Computed values

DFT (PBEsol) gives Sc-substituted SrZrO3 perovskite (2 Sc replacing Zr, 1 O vacancy, 8-f.u. cell) (most stable configuration found, fully relaxed, Pm symmetry, pseudocubic a ≤ b ≤ c, clamped single-domain values at 0 K) (remark: the same calculation in r2SCAN+rVV10 missed its lab check; the cell is polar, so this may be a frozen ferroelectric's response) a lowest principal static k-value of 27.2, a middle eigenvalue of ε_static of 32.4 and a maximum static dielectric eigenvalue ε_max of 35.1.
r2SCAN+rVV10 with PBEsol's Born charges and ε∞ gives perovskite SrTiO3 with 2 Sr replaced by Ba and 2 Ti by Zr in a supercell of 8 formula units (one quasirandom cell, stress-free, Cc space group, pseudocubic axes ordered a ≤ b ≤ c, monodomain, 0 K, strain fixed) (remark: this method missed its lab check; the cell is polar, so this may be a frozen ferroelectric's response; omits the quantum motion that keeps real SrTiO3 non-polar) a lowest principal static k-value of 39.9, a middle eigenvalue of ε_static of 80.3 and a maximum static dielectric eigenvalue ε_max of 82.6.
DFT (LDA) predicts that hafnium-substituted rock-salt MgO with 2 Mg vacancies, 2 Hf for Mg per 16 formula units (lowest-energy configuration located, stress-free, space-group symmetry C2/m, a_pc ≤ b_pc ≤ c_pc, clamped single domain at 0 K) (remark: the same calculation in r2SCAN+rVV10 missed its lab check; r2SCAN+rVV10 misses the rise in permittivity seen in real (Be,Mg)O films) has a lowest principal static k-value of 9.63, a middle eigenvalue of ε_static of 12.9 and a maximum static dielectric eigenvalue ε_max of 14.1.
DFT (PBEsol) gives perovskite GdScO3 ((111) film at +2% biaxial strain, space group P21/c, pseudocubic axes a ≤ b ≤ c, single domain at 0 K and fixed strain) (remark: not checked against measurements) a lowest principal static k-value of 22.4, a middle eigenvalue of ε_static of 25.5 and a maximum static dielectric eigenvalue ε_max of 30.7.
DFT (PBEsol) predicts that perovskite BaTiO3:K,Ta with 2 K_Ba and 2 Ta_Ti per 8 formula units (one SQS model, zero stress, Cm phase, pseudocubic setting a ≤ b ≤ c, monodomain state at 0 K, mechanically clamped) (remark: the same calculation in r2SCAN+rVV10 missed its lab check; the cell is polar, so this may be a frozen ferroelectric's response) has a lowest principal static k-value of 37.3, a middle eigenvalue of ε_static of 66.0 and a maximum static dielectric eigenvalue ε_max of 84.9.
r2SCAN+rVV10 with PBEsol's Born charges and ε∞ gives perovskite-phase BaTiO3 with Ce occupying 1 of the Ti sites in 8 formula units (fully relaxed, space group R3m, pseudocubic a ≤ b ≤ c, single-domain response at constant strain, 0 K) (remark: this method missed its lab check; the cell is polar, so this may be a frozen ferroelectric's response) a lowest principal static k-value of 22.6, a middle eigenvalue of ε_static of 35.0 and a maximum static dielectric eigenvalue ε_max of 35.0.
DFT (PBEsol) gives a (001)-oriented SrTiO3/SrHfO3 perovskite superlattice (1+3 cation planes per period, relaxed, P1c1, pseudocubic a ≤ b, single-domain at 0 K, no strain relaxation under field) (remark: not checked against measurements; the cell is polar, so this may be a frozen ferroelectric's response; omits the quantum motion that keeps real SrTiO3 non-polar) a lowest principal static k-value of 30.7, a middle eigenvalue of ε_static of 30.9 and a maximum static dielectric eigenvalue ε_max of 43.1.